Relaxed structures from a DFT study of these cases:
- atomic C on the Ni-terminated δ-Ni2Si(100) surface; axes b < a < c, 1.9 C atoms/nm²
- subsurface interstitial C under the Ni-terminated δ-Ni2Si(100) surface; axes b < a < c, 1.9 C atoms/nm²
- inward diffusion of C at the Ni-terminated δ-Ni2Si(100) surface; axes b < a < c, 1.9 C atoms/nm²
- outward diffusion of C at the Ni-terminated δ-Ni2Si(100) surface; axes b < a < c, 1.9 C atoms/nm²
- the transition state for diffusion of C into the Ni-terminated δ-Ni2Si(100) surface; axes b < a < c, 1.9 C atoms/nm²

They can include metastable forms, forms that only their symmetry keeps from distorting, and reference structures, such as a clean host or a free molecule. Many lattices were held, and may come from another functional. Learned potentials proposed many of the starting structures, and made any amorphous part.

A slab (1 C, 40 Ni and 20 Si atoms), relaxed in rev-vdW-DF2 with the first 24 atoms held:
61
Lattice="7.9554 0 0 -3.4654 6.5672 0 0 0 25.6" pbc="T T F"
Ni 0.833 1.489 5.5
Ni -0.9 4.773 5.5
Ni 3.056 2.662 6.145
Ni 1.323 5.945 6.145
Si 6.811 0.446 6.372
Si 5.078 3.729 6.372
Si 2.833 0.446 6.732
Si 1.101 3.729 6.732
Ni -0.922 2.662 6.958
Ni -2.655 5.945 6.958
Ni 4.811 1.489 7.603
Ni 3.078 4.773 7.603
Ni 1.412 1.794 8.006
Ni -0.321 5.078 8.006
Ni 7.145 0.622 8.652
Ni 5.412 3.905 8.652
Si 3.39 2.838 8.878
Si 1.657 6.122 8.878
Si -0.588 2.838 9.238
Si -2.321 6.122 9.238
Ni 3.167 0.622 9.464
Ni 1.434 3.905 9.464
Ni 5.39 1.794 10.109
Ni 3.657 5.078 10.109
Ni 0.828 1.486 10.528
Ni -0.908 4.768 10.527
Ni 3.056 2.662 11.143
Ni 1.324 5.946 11.148
Si 6.817 0.45 11.371
Si 5.08 3.73 11.385
Si 2.829 0.444 11.742
Si 1.097 3.727 11.742
Ni -0.918 2.668 12.007
Ni -2.648 5.946 12.007
Ni 4.804 1.488 12.594
Ni 3.073 4.769 12.594
Ni 1.403 1.791 13.031
Ni -0.329 5.074 13.022
Ni 7.142 0.621 13.629
Ni 5.426 3.914 13.667
Si 3.404 2.847 13.881
Si 1.661 6.125 13.888
Si -0.609 2.808 14.309
Si -2.358 6.123 14.309
Ni 3.146 0.613 14.448
Ni 1.415 3.895 14.448
Ni 5.369 1.759 15.059
Ni 3.615 5.084 15.059
Ni -0.816 4.817 15.549
Ni 0.864 1.506 15.562
Ni 2.974 2.619 16.123
Ni 1.351 5.96 16.139
Si 5.137 3.761 16.38
Si 2.828 0.373 16.75
Si 1.037 3.766 16.75
Si 6.731 0.404 16.812
Ni -0.924 2.633 16.767
Ni -2.68 5.961 16.766
Ni 4.713 1.549 17.453
Ni 3.073 4.658 17.453
C 3.923 3.119 17.848

A slab (1 C, 40 Ni and 20 Si atoms), relaxed in rev-vdW-DF2 with the first 24 atoms held:
61
Lattice="7.9554 0 0 -3.4654 6.5672 0 0 0 25.6" pbc="T T F"
Ni 0.833 1.489 5.5
Ni -0.9 4.773 5.5
Ni 3.056 2.662 6.145
Ni 1.323 5.945 6.145
Si 6.811 0.446 6.372
Si 5.078 3.729 6.372
Si 2.833 0.446 6.732
Si 1.101 3.729 6.732
Ni -0.922 2.662 6.958
Ni -2.655 5.945 6.958
Ni 4.811 1.489 7.603
Ni 3.078 4.773 7.603
Ni 1.412 1.794 8.006
Ni -0.321 5.078 8.006
Ni 7.145 0.622 8.652
Ni 5.412 3.905 8.652
Si 3.39 2.838 8.878
Si 1.657 6.122 8.878
Si -0.588 2.838 9.238
Si -2.321 6.122 9.238
Ni 3.167 0.622 9.464
Ni 1.434 3.905 9.464
Ni 5.39 1.794 10.109
Ni 3.657 5.078 10.109
Ni 0.823 1.484 10.532
Ni -0.907 4.769 10.523
Ni 3.056 2.662 11.145
Ni 1.33 5.949 11.143
Si 6.813 0.447 11.399
Si 5.074 3.727 11.39
Si 2.828 0.449 11.738
Si 1.1 3.723 11.738
Ni -0.922 2.666 12.002
Ni -2.651 5.943 12.002
Ni 4.796 1.49 12.603
Ni 3.071 4.76 12.603
Ni 1.4 1.788 13.047
Ni -0.292 5.094 12.993
Ni 7.11 0.603 13.678
Ni 5.478 3.94 13.682
Si 3.399 2.843 13.924
Si 1.652 6.12 13.887
Si -0.543 2.786 14.276
Si -2.338 6.187 14.277
Ni 3.153 0.642 14.487
Ni 1.444 3.882 14.487
Ni 5.319 1.895 15.08
Ni 3.7 4.962 15.08
Ni -0.779 4.835 15.443
Ni 0.749 1.444 15.682
C 5.489 3.945 15.738
Ni 1.326 5.946 16.073
Ni 2.979 2.621 16.231
Si 2.797 0.38 16.8
Si 6.818 0.448 16.78
Ni -1.113 2.81 16.768
Si 1.027 3.734 16.8
Ni -2.64 5.703 16.767
Ni 4.794 1.318 17.494
Si 4.718 3.538 17.547
Ni 2.929 4.853 17.494

A slab (1 C, 40 Ni and 20 Si atoms), relaxed in rev-vdW-DF2 with the first 24 atoms held:
61
Lattice="7.9554 0 0 -3.4654 6.5672 0 0 0 25.6" pbc="T T F"
Ni 0.833 1.489 5.5
Ni -0.9 4.773 5.5
Ni 3.056 2.662 6.145
Ni 1.323 5.945 6.145
Si 6.811 0.446 6.372
Si 5.078 3.729 6.372
Si 2.833 0.446 6.732
Si 1.101 3.729 6.732
Ni -0.922 2.662 6.958
Ni -2.655 5.945 6.958
Ni 4.811 1.489 7.603
Ni 3.078 4.773 7.603
Ni 1.412 1.794 8.006
Ni -0.321 5.078 8.006
Ni 7.145 0.622 8.652
Ni 5.412 3.905 8.652
Si 3.39 2.838 8.878
Si 1.657 6.122 8.878
Si -0.588 2.838 9.238
Si -2.321 6.122 9.238
Ni 3.167 0.622 9.464
Ni 1.434 3.905 9.464
Ni 5.39 1.794 10.109
Ni 3.657 5.078 10.109
Ni 0.814 1.479 10.536
Ni -0.917 4.764 10.537
Ni 3.047 2.658 11.142
Ni 1.311 5.94 11.135
Si 6.803 0.442 11.394
Si 5.072 3.727 11.393
Si 2.812 0.439 11.737
Si 1.083 3.717 11.737
Ni -0.922 2.657 12.031
Ni -2.659 5.949 12.032
Ni 4.791 1.457 12.583
Ni 3.04 4.776 12.583
Ni 1.401 1.79 13.032
Ni -0.336 5.071 13.034
Ni 5.431 3.916 13.643
Ni 7.183 0.642 13.698
Si 3.404 2.846 13.869
Si 1.623 6.105 13.878
Si -0.594 2.855 14.349
Si -2.311 6.108 14.35
Ni 3.155 0.623 14.477
Ni 1.428 3.896 14.477
Ni 5.358 1.863 15.069
Ni 3.696 5.015 15.069
C 6.262 0.156 15.355
Ni 0.955 1.554 15.577
Ni -0.858 4.795 15.595
Ni 3.088 2.679 16.109
Ni 1.244 5.904 16.209
Si 2.812 0.498 16.828
Ni -0.902 2.66 16.824
Si 1.131 3.683 16.828
Si 5.043 3.71 16.843
Ni -2.644 5.963 16.825
Si 6.759 0.418 17.18
Ni 4.766 1.516 17.498
Ni 3.074 4.72 17.498

A slab (1 C, 40 Ni and 20 Si atoms), relaxed in rev-vdW-DF2 with the first 24 atoms held:
61
Lattice="7.9554 0 0 -3.4654 6.5672 0 0 0 25.6" pbc="T T F"
Ni 0.833 1.489 5.5
Ni -0.9 4.773 5.5
Ni 3.056 2.662 6.145
Ni 1.323 5.945 6.145
Si 6.811 0.446 6.372
Si 5.078 3.729 6.372
Si 2.833 0.446 6.732
Si 1.101 3.729 6.732
Ni -0.922 2.662 6.958
Ni -2.655 5.945 6.958
Ni 4.811 1.489 7.603
Ni 3.078 4.773 7.603
Ni 1.412 1.794 8.006
Ni -0.321 5.078 8.006
Ni 7.145 0.622 8.652
Ni 5.412 3.905 8.652
Si 3.39 2.838 8.878
Si 1.657 6.122 8.878
Si -0.588 2.838 9.238
Si -2.321 6.122 9.238
Ni 3.167 0.622 9.464
Ni 1.434 3.905 9.464
Ni 5.39 1.794 10.109
Ni 3.657 5.078 10.109
Ni 0.843 1.496 10.519
Ni -0.888 4.781 10.522
Ni 1.339 5.946 11.124
Ni 3.075 2.669 11.16
Si 6.823 0.451 11.384
Si 5.092 3.742 11.356
Si 2.857 0.448 11.747
Si 1.122 3.744 11.766
Ni -0.901 2.68 11.972
Ni -2.638 5.962 11.984
Ni 4.839 1.444 12.603
Ni 3.069 4.812 12.613
Ni 1.43 1.774 13.007
Ni -0.306 5.107 13.031
Ni 5.412 3.94 13.591
Ni 7.154 0.645 13.651
Si 3.449 2.824 13.893
Si 1.721 6.16 14.084
Si -0.628 2.838 14.266
Si -2.363 6.153 14.297
Ni 1.48 3.892 14.371
Ni 3.179 0.599 14.496
Ni 5.388 1.849 15.068
Ni 3.646 5.05 15.085
Ni 0.962 1.597 15.519
Ni -1.086 4.731 15.568
C 0.41 3.576 15.93
Ni 3.104 2.651 16.152
Ni 1.162 5.555 16.296
Ni -2.742 6.017 16.745
Si 6.588 0.289 16.761
Si 2.804 0.398 16.79
Ni -0.906 2.536 16.88
Si 5.075 3.67 16.893
Ni 4.764 1.373 17.413
Ni 3.157 4.703 17.526
Si 1.324 3.364 17.587

A slab (1 C, 40 Ni and 20 Si atoms), relaxed in rev-vdW-DF2 with the first 24 atoms held:
61
Lattice="7.9554 0 0 -3.4654 6.5672 0 0 0 25.6" pbc="T T F"
Ni 0.833 1.489 5.5
Ni -0.9 4.773 5.5
Ni 3.056 2.662 6.145
Ni 1.323 5.945 6.145
Si 6.811 0.446 6.372
Si 5.078 3.729 6.372
Si 2.833 0.446 6.732
Si 1.101 3.729 6.732
Ni -0.922 2.662 6.958
Ni -2.655 5.945 6.958
Ni 4.811 1.489 7.603
Ni 3.078 4.773 7.603
Ni 1.412 1.794 8.006
Ni -0.321 5.078 8.006
Ni 7.145 0.622 8.652
Ni 5.412 3.905 8.652
Si 3.39 2.838 8.878
Si 1.657 6.122 8.878
Si -0.588 2.838 9.238
Si -2.321 6.122 9.238
Ni 3.167 0.622 9.464
Ni 1.434 3.905 9.464
Ni 5.39 1.794 10.109
Ni 3.657 5.078 10.109
Ni 0.825 1.487 10.532
Ni -0.902 4.766 10.531
Ni 3.052 2.663 11.142
Ni 1.322 5.951 11.143
Si 6.814 0.45 11.385
Si 5.087 3.728 11.369
Si 2.825 0.449 11.748
Si 1.095 3.727 11.749
Ni -0.906 2.662 12.03
Ni -2.65 5.948 12.003
Ni 4.799 1.491 12.586
Ni 3.065 4.767 12.582
Ni 1.395 1.788 13.044
Ni -0.324 5.084 13.021
Ni 7.15 0.614 13.645
Ni 5.428 3.897 13.617
Si 3.407 2.838 13.903
Si 1.65 6.128 13.886
Si -2.339 6.1 14.31
Si -0.642 2.808 14.373
Ni 3.135 0.632 14.482
Ni 1.407 3.873 14.47
Ni 3.629 5.039 15.01
Ni 5.36 1.729 15.062
Ni -0.787 4.832 15.496
Ni 0.859 1.452 15.646
Ni 1.304 5.957 16.109
Ni 3.056 2.7 16.18
C 4.228 4.138 16.538
Si 6.773 0.473 16.738
Si 2.794 0.406 16.806
Ni -0.996 2.722 16.791
Si 1.022 3.749 16.8
Ni -2.695 5.745 16.773
Ni 4.793 1.434 17.474
Ni 2.911 4.886 17.566
Si 5.25 3.613 18.006

A slab (1 C, 40 Ni and 20 Si atoms), relaxed in rev-vdW-DF2 with the first 24 atoms held:
61
Lattice="7.9554 0 0 -3.4654 6.5672 0 0 0 25.6" pbc="T T F"
Ni 0.833 1.489 5.5
Ni -0.9 4.773 5.5
Ni 3.056 2.662 6.145
Ni 1.323 5.945 6.145
Si 6.811 0.446 6.372
Si 5.078 3.729 6.372
Si 2.833 0.446 6.732
Si 1.101 3.729 6.732
Ni -0.922 2.662 6.958
Ni -2.655 5.945 6.958
Ni 4.811 1.489 7.603
Ni 3.078 4.773 7.603
Ni 1.412 1.794 8.006
Ni -0.321 5.078 8.006
Ni 7.145 0.622 8.652
Ni 5.412 3.905 8.652
Si 3.39 2.838 8.878
Si 1.657 6.122 8.878
Si -0.588 2.838 9.238
Si -2.321 6.122 9.238
Ni 3.167 0.622 9.464
Ni 1.434 3.905 9.464
Ni 5.39 1.794 10.109
Ni 3.657 5.078 10.109
Ni 0.86 1.518 10.531
Ni -0.861 4.778 10.531
Ni 3.076 2.677 11.156
Ni 1.347 5.953 11.155
Si 6.822 0.5 11.306
Si 5.129 3.707 11.307
Si 2.863 0.46 11.781
Si 1.104 3.731 11.758
Ni -2.642 5.952 11.907
Ni -0.88 2.683 12.054
Ni 4.829 1.498 12.603
Ni 3.089 4.779 12.616
Ni 1.457 1.813 13.078
Ni -0.279 5.105 13.078
Ni 7.138 0.665 13.602
Ni 5.446 3.874 13.603
C 4.54 5.543 13.597
Si 3.423 2.829 13.966
Si 1.669 6.154 13.967
Si -0.558 2.851 14.398
Ni 3.25 0.665 14.538
Ni 1.463 3.92 14.536
Si -2.144 6.213 14.712
Ni 5.432 1.816 15.108
Ni 3.617 5.054 15.159
Ni 0.997 1.631 15.708
Ni -0.688 4.824 15.707
Ni 3.172 2.716 16.22
Ni 1.435 6.008 16.221
Ni -0.864 2.69 16.818
Si 2.936 0.498 16.891
Si 1.216 3.788 16.898
Ni -2.577 5.985 16.93
Si 6.845 0.456 17.024
Si 5.108 3.748 17.022
Ni 4.889 1.529 17.537
Ni 3.153 4.81 17.572

A slab (1 C, 40 Ni and 20 Si atoms), relaxed in rev-vdW-DF2 with the first 24 atoms held:
61
Lattice="7.9554 0 0 -3.4654 6.5672 0 0 0 25.6" pbc="T T F"
Ni 0.833 1.489 5.5
Ni -0.9 4.773 5.5
Ni 3.056 2.662 6.145
Ni 1.323 5.945 6.145
Si 6.811 0.446 6.372
Si 5.078 3.729 6.372
Si 2.833 0.446 6.732
Si 1.101 3.729 6.732
Ni -0.922 2.662 6.958
Ni -2.655 5.945 6.958
Ni 4.811 1.489 7.603
Ni 3.078 4.773 7.603
Ni 1.412 1.794 8.006
Ni -0.321 5.078 8.006
Ni 7.145 0.622 8.652
Ni 5.412 3.905 8.652
Si 3.39 2.838 8.878
Si 1.657 6.122 8.878
Si -0.588 2.838 9.238
Si -2.321 6.122 9.238
Ni 3.167 0.622 9.464
Ni 1.434 3.905 9.464
Ni 5.39 1.794 10.109
Ni 3.657 5.078 10.109
Ni 0.809 1.468 10.54
Ni -0.926 4.743 10.536
Ni 3.048 2.673 11.136
Ni 1.299 5.985 11.147
Si 6.804 0.456 11.427
Si 5.081 3.738 11.431
Si 1.024 3.63 11.676
Si 2.808 0.475 11.751
Ni -2.652 5.976 12.034
Ni -0.955 2.651 12.07
Ni 4.759 1.525 12.632
Ni 3.234 4.764 12.636
C 1.346 4.982 12.889
Ni 1.42 1.787 13.072
Ni -0.545 5.091 13.088
Ni 7.169 0.678 13.693
Ni 5.364 3.911 13.725
Si 3.378 2.834 14.009
Si 1.74 6.271 14.14
Si -0.672 2.838 14.413
Si -2.391 6.114 14.396
Ni 3.117 0.613 14.557
Ni 1.382 3.882 14.574
Ni 5.312 1.824 15.136
Ni 3.588 5.116 15.146
Ni 0.872 1.547 15.624
Ni -0.903 4.81 15.681
Ni 3 2.678 16.227
Ni 1.224 5.926 16.289
Ni -0.978 2.64 16.82
Ni -2.729 5.975 16.828
Si 2.767 0.478 16.889
Si 1.057 3.711 16.922
Si 4.982 3.714 16.916
Si 6.666 0.407 16.981
Ni 4.73 1.508 17.541
Ni 3.019 4.756 17.538

A slab (1 C, 40 Ni and 20 Si atoms), relaxed in rev-vdW-DF2 with the first 24 atoms held:
61
Lattice="7.9554 0 0 -3.4654 6.5672 0 0 0 25.6" pbc="T T F"
Ni 0.833 1.489 5.5
Ni -0.9 4.773 5.5
Ni 3.056 2.662 6.145
Ni 1.323 5.945 6.145
Si 6.811 0.446 6.372
Si 5.078 3.729 6.372
Si 2.833 0.446 6.732
Si 1.101 3.729 6.732
Ni -0.922 2.662 6.958
Ni -2.655 5.945 6.958
Ni 4.811 1.489 7.603
Ni 3.078 4.773 7.603
Ni 1.412 1.794 8.006
Ni -0.321 5.078 8.006
Ni 7.145 0.622 8.652
Ni 5.412 3.905 8.652
Si 3.39 2.838 8.878
Si 1.657 6.122 8.878
Si -0.588 2.838 9.238
Si -2.321 6.122 9.238
Ni 3.167 0.622 9.464
Ni 1.434 3.905 9.464
Ni 5.39 1.794 10.109
Ni 3.657 5.078 10.109
Ni 0.823 1.49 10.531
Ni -0.9 4.772 10.516
Ni 3.063 2.644 11.13
Ni 1.31 5.949 11.185
Si 5.102 3.749 11.342
Si 6.811 0.453 11.412
Si 1.082 3.693 11.718
Si 2.826 0.47 11.766
Ni -0.928 2.654 12.039
Ni -2.654 6.005 12.023
Ni 3.14 4.713 12.514
Ni 4.78 1.601 12.705
Ni -0.408 5.043 12.978
Ni 1.374 1.79 13.073
Ni 5.394 4.045 13.572
Si 1.574 5.811 13.59
Ni 7.048 0.659 13.748
Si 3.303 2.955 13.989
Si -0.69 2.891 14.374
Si -2.395 6.188 14.391
Ni 3.161 0.732 14.525
C 5.22 0.79 14.515
Ni 1.334 3.853 14.583
Ni 3.635 5.004 15.083
Ni 5.169 2.431 15.274
Ni -0.809 4.93 15.539
Ni 0.761 1.559 15.671
Ni 1.412 6.141 16.001
Ni 2.894 2.745 16.332
Si 2.81 0.463 16.848
Ni -2.678 5.903 16.806
Ni -1.032 2.888 16.903
Si 0.999 3.939 16.877
Si 6.878 0.613 17.044
Si 4.793 3.744 17.315
Ni 4.789 1.474 17.515
Ni 2.929 5.002 17.515

A slab (1 C, 40 Ni and 20 Si atoms), relaxed in rev-vdW-DF2 with the first 24 atoms held:
61
Lattice="7.9554 0 0 -3.4654 6.5672 0 0 0 25.6" pbc="T T F"
Ni 0.833 1.489 5.5
Ni -0.9 4.773 5.5
Ni 3.056 2.662 6.145
Ni 1.323 5.945 6.145
Si 6.811 0.446 6.372
Si 5.078 3.729 6.372
Si 2.833 0.446 6.732
Si 1.101 3.729 6.732
Ni -0.922 2.662 6.958
Ni -2.655 5.945 6.958
Ni 4.811 1.489 7.603
Ni 3.078 4.773 7.603
Ni 1.412 1.794 8.006
Ni -0.321 5.078 8.006
Ni 7.145 0.622 8.652
Ni 5.412 3.905 8.652
Si 3.39 2.838 8.878
Si 1.657 6.122 8.878
Si -0.588 2.838 9.238
Si -2.321 6.122 9.238
Ni 3.167 0.622 9.464
Ni 1.434 3.905 9.464
Ni 5.39 1.794 10.109
Ni 3.657 5.078 10.109
Ni -0.95 4.736 10.539
Ni 0.8 1.497 10.555
Ni 3.06 2.645 11.127
Ni 1.332 5.944 11.125
Si 6.818 0.46 11.327
Si 5.061 3.704 11.456
Si 2.775 0.453 11.696
Si 1.096 3.688 11.722
Ni -2.676 5.926 12.076
Ni -0.913 2.676 12.222
Ni 4.749 1.431 12.631
Ni 3.033 4.676 12.623
Ni -0.249 5.175 12.946
Ni 1.388 1.7 13.082
Ni 7.031 0.424 13.557
Ni 5.404 3.918 13.738
Si 3.365 2.777 13.981
C -0.633 3.685 13.955
Si 1.613 6.064 14.033
Ni 1.304 3.796 14.511
Si -2.508 6.134 14.535
Ni 3.031 0.529 14.583
Si -0.592 2.137 14.88
Ni 5.189 1.659 15.144
Ni 3.536 4.925 15.129
Ni -0.874 4.697 15.609
Ni 2.969 2.517 16.201
Ni 1.307 5.808 16.236
Ni 0.884 1.319 16.298
Si 2.823 0.218 16.927
Si 1.008 3.612 16.89
Ni -2.71 5.616 16.914
Si 4.842 3.448 17.035
Ni -1.074 2.562 17.051
Si 6.768 0.266 17.205
Ni 4.734 1.26 17.586
Ni 2.958 4.611 17.564

A slab (1 C, 40 Ni and 20 Si atoms), relaxed in rev-vdW-DF2 with the first 24 atoms held:
61
Lattice="7.9554 0 0 -3.4654 6.5672 0 0 0 25.6" pbc="T T F"
Ni 0.833 1.489 5.5
Ni -0.9 4.773 5.5
Ni 3.056 2.662 6.145
Ni 1.323 5.945 6.145
Si 6.811 0.446 6.372
Si 5.078 3.729 6.372
Si 2.833 0.446 6.732
Si 1.101 3.729 6.732
Ni -0.922 2.662 6.958
Ni -2.655 5.945 6.958
Ni 4.811 1.489 7.603
Ni 3.078 4.773 7.603
Ni 1.412 1.794 8.006
Ni -0.321 5.078 8.006
Ni 7.145 0.622 8.652
Ni 5.412 3.905 8.652
Si 3.39 2.838 8.878
Si 1.657 6.122 8.878
Si -0.588 2.838 9.238
Si -2.321 6.122 9.238
Ni 3.167 0.622 9.464
Ni 1.434 3.905 9.464
Ni 5.39 1.794 10.109
Ni 3.657 5.078 10.109
Ni 0.827 1.485 10.522
Ni -0.91 4.766 10.533
Ni 3.062 2.665 11.143
Ni 1.323 5.946 11.146
Si 6.807 0.444 11.387
Si 5.08 3.731 11.399
Si 2.832 0.44 11.739
Si 1.094 3.733 11.738
Ni -0.919 2.658 12.004
Ni -2.655 5.95 12.002
Ni 4.803 1.477 12.604
Ni 3.062 4.771 12.603
Ni 1.439 1.811 12.994
Ni -0.335 5.073 13.047
Ni 7.208 0.654 13.678
Ni 5.375 3.888 13.678
Si 3.384 2.836 13.889
Si 1.663 6.125 13.923
Si -0.607 2.904 14.278
Si -2.28 6.072 14.278
Ni 3.174 0.599 14.489
Ni 1.418 3.926 14.491
Ni 5.434 1.67 15.079
Ni 3.582 5.184 15.082
Ni 0.952 1.553 15.446
C 7.216 0.665 15.734
Ni -0.989 4.731 15.68
Ni 3.055 2.662 16.074
Ni 1.241 5.901 16.231
Si 2.756 0.451 16.8
Ni -0.914 2.425 16.766
Si 1.058 3.661 16.803
Si 5.079 3.734 16.781
Ni -2.85 6.095 16.77
Si 6.447 0.256 17.539
Ni 4.655 1.57 17.494
Ni 3.054 4.601 17.495

A slab (1 C, 40 Ni and 20 Si atoms), relaxed in rev-vdW-DF2 with the first 24 atoms held:
61
Lattice="7.9554 0 0 -3.4654 6.5672 0 0 0 25.6" pbc="T T F"
Ni 0.833 1.489 5.5
Ni -0.9 4.773 5.5
Ni 3.056 2.662 6.145
Ni 1.323 5.945 6.145
Si 6.811 0.446 6.372
Si 5.078 3.729 6.372
Si 2.833 0.446 6.732
Si 1.101 3.729 6.732
Ni -0.922 2.662 6.958
Ni -2.655 5.945 6.958
Ni 4.811 1.489 7.603
Ni 3.078 4.773 7.603
Ni 1.412 1.794 8.006
Ni -0.321 5.078 8.006
Ni 7.145 0.622 8.652
Ni 5.412 3.905 8.652
Si 3.39 2.838 8.878
Si 1.657 6.122 8.878
Si -0.588 2.838 9.238
Si -2.321 6.122 9.238
Ni 3.167 0.622 9.464
Ni 1.434 3.905 9.464
Ni 5.39 1.794 10.109
Ni 3.657 5.078 10.109
Ni 0.833 1.489 10.534
Ni -0.899 4.773 10.532
Ni 1.328 5.948 11.131
Ni 3.065 2.667 11.152
Si 6.818 0.449 11.372
Si 5.084 3.732 11.368
Si 2.84 0.442 11.748
Si 1.1 3.737 11.748
Ni -0.912 2.672 12.003
Ni -2.641 5.948 12.003
Ni 4.81 1.461 12.597
Ni 3.055 4.789 12.597
Ni 1.435 1.807 13.027
Ni -0.303 5.088 13.053
Ni 7.167 0.634 13.62
Ni 5.422 3.911 13.616
Si 3.408 2.849 13.889
Si 1.716 6.153 14.002
Si -0.623 2.834 14.308
Si -2.345 6.097 14.308
Ni 3.159 0.591 14.499
Ni 1.403 3.917 14.499
Ni 5.358 1.821 15.054
Ni 3.66 5.039 15.054
Ni 0.889 1.52 15.477
Ni -0.933 4.756 15.646
Ni 3.015 2.641 16.085
Ni 1.308 5.938 16.222
Si 5.025 3.702 16.653
Si 2.811 0.439 16.811
Ni -0.925 2.547 16.837
Si 1.082 3.715 16.811
Ni -2.752 6.01 16.837
C 0.12 1.114 17.166
Ni 4.678 1.568 17.49
Ni 3.068 4.62 17.49
Si 6.434 0.248 17.556

A slab (1 C, 40 Ni and 20 Si atoms), relaxed in rev-vdW-DF2 with the first 24 atoms held:
61
Lattice="7.9554 0 0 -3.4654 6.5672 0 0 0 25.6" pbc="T T F"
Ni 0.833 1.489 5.5
Ni -0.9 4.773 5.5
Ni 3.056 2.662 6.145
Ni 1.323 5.945 6.145
Si 6.811 0.446 6.372
Si 5.078 3.729 6.372
Si 2.833 0.446 6.732
Si 1.101 3.729 6.732
Ni -0.922 2.662 6.958
Ni -2.655 5.945 6.958
Ni 4.811 1.489 7.603
Ni 3.078 4.773 7.603
Ni 1.412 1.794 8.006
Ni -0.321 5.078 8.006
Ni 7.145 0.622 8.652
Ni 5.412 3.905 8.652
Si 3.39 2.838 8.878
Si 1.657 6.122 8.878
Si -0.588 2.838 9.238
Si -2.321 6.122 9.238
Ni 3.167 0.622 9.464
Ni 1.434 3.905 9.464
Ni 5.39 1.794 10.109
Ni 3.657 5.078 10.109
Ni 0.854 1.5 10.521
Ni -0.866 4.791 10.519
Ni 3.083 2.676 11.157
Ni 1.341 5.954 11.163
Si 6.833 0.457 11.347
Si 5.115 3.748 11.301
Si 2.854 0.459 11.754
Si 1.124 3.737 11.755
Ni -0.891 2.669 11.968
Ni -2.631 5.966 11.969
Ni 4.834 1.498 12.61
Ni 3.098 4.786 12.611
Ni 1.425 1.8 13.024
Ni -0.334 5.071 13.056
Ni 5.43 3.914 13.518
Ni 7.157 0.628 13.648
Si 1.641 6.113 13.819
Si 3.399 2.842 13.931
Si -0.6 2.879 14.273
Si -2.294 6.087 14.276
Ni 3.162 0.636 14.471
Ni 1.444 3.892 14.471
Ni 5.323 2.058 15.122
Ni 3.837 4.872 15.123
Ni 0.902 1.525 15.494
Ni -1.208 4.608 15.788
Si 6.665 0.367 15.864
Ni 1.066 5.809 16.01
Ni 3.048 2.655 16.272
Si 2.717 0.401 16.801
Si 1 3.657 16.802
Si 4.974 3.672 17.022
Ni -0.864 2.283 17.126
Ni -2.934 6.204 17.125
Ni 4.95 1.149 17.442
Ni 2.877 5.076 17.441
C 6.706 0.388 17.815

A slab (1 C, 40 Ni and 20 Si atoms), relaxed in rev-vdW-DF2 with the first 24 atoms held:
61
Lattice="7.9554 0 0 -3.4654 6.5672 0 0 0 25.6" pbc="T T F"
Ni 0.833 1.489 5.5
Ni -0.9 4.773 5.5
Ni 3.056 2.662 6.145
Ni 1.323 5.945 6.145
Si 6.811 0.446 6.372
Si 5.078 3.729 6.372
Si 2.833 0.446 6.732
Si 1.101 3.729 6.732
Ni -0.922 2.662 6.958
Ni -2.655 5.945 6.958
Ni 4.811 1.489 7.603
Ni 3.078 4.773 7.603
Ni 1.412 1.794 8.006
Ni -0.321 5.078 8.006
Ni 7.145 0.622 8.652
Ni 5.412 3.905 8.652
Si 3.39 2.838 8.878
Si 1.657 6.122 8.878
Si -0.588 2.838 9.238
Si -2.321 6.122 9.238
Ni 3.167 0.622 9.464
Ni 1.434 3.905 9.464
Ni 5.39 1.794 10.109
Ni 3.657 5.078 10.109
Ni 0.839 1.487 10.523
Ni -0.868 4.779 10.513
Ni 1.334 5.965 11.101
Ni 3.047 2.69 11.186
Si 5.099 3.726 11.3
Si 6.816 0.452 11.442
Si 2.872 0.476 11.796
Si 1.096 3.763 11.764
Ni -0.894 2.659 11.982
Ni -2.63 5.952 11.955
Ni 4.855 1.455 12.584
Ni 3.01 4.875 12.633
Ni 1.301 1.766 13.028
Ni -0.286 5.135 12.998
Ni 5.524 3.929 13.483
Ni 7.032 0.553 13.773
Si 3.439 2.812 13.774
Si -0.617 2.845 14.322
C 2.434 5.67 14.282
Si -2.318 6.118 14.274
Ni 1.492 3.919 14.411
Ni 3.048 0.72 14.509
Ni 5.257 2.026 15.039
Ni 3.897 4.781 15.02
Ni -0.723 4.885 15.441
Ni 0.773 1.493 15.592
Si 1.255 6.219 15.596
Ni 3 2.682 16.157
Ni -1.067 2.823 16.786
Si 1.048 3.579 16.772
Ni -2.636 5.785 16.773
Si 2.583 0.626 16.934
Si 4.811 3.609 17.025
Si 7.117 0.65 17.159
Ni 2.808 5.1 17.212
Ni 4.894 1.178 17.315
Ni 0.352 5.489 17.626
